PBEsol predicts that hexagonal Pd₂Ge has an electron-phonon-coupling-weighted log-average phonon energy of 9.4 meV and a λ × mean-squared phonon energy of 53 meV².